{"compound": "Cs3AgCd2Br8", "space_group": "#164", "method": "r2SCAN+rVV10", "V/N [Å³ per atom]": 37.1}